DFT results

With r²SCAN+rVV10, we obtain for a surface Si atom (bonded to 3 Si, and to O of the adsorbate; level with the adsorbate-free surface's top heavy atom) beside reacted trifluoroacetylacetone (enol) (turned into C5H6F3O2 (with H from the slab, on Si)) on silicon (100) surface in the 2×1 reconstruction with one hydrogen atom bonded to each dimer atom (adsorbed at an areal density of 0.85/nm²) (remark: other products may be lower) a length of the shortest silicon–silicon bond of 2.34 Å, a Si-Si bond length (max) of 2.42 Å and a Si–O bond length to the adsorbate of 1.68 Å.